Cu2AuIn [#123] was studied in DFT-HSE06, where its mean atomic volume equals 16 Å^3/atom.